DFT results

compound; space group; case; method; calculated band gap [eV]
Hf1 Sc1 Zn2; #225; in the HfTiZn₂ lattice; HSE06; 0.0
I1 O6 Sc1 Sn1; #149; biaxial ε_∥ = -1.2%, (0001) plane; HSE06; 2.2
Ca2 S1 Se2 Sn1; #44; -; PBEsol; 1.2
SrAu2AgZn2; P-3m1; -; HSE06; 0.0